[RPBE] LaRu6Si4Y [P6/mmm] (remark: doubtful: it includes the strain energy of another functional's geometry): excess enthalpy over a mechanical mixture of P6/mmm YRu3Si2 and P6/mmm LaRu3Si2 = 5.307 meV/atom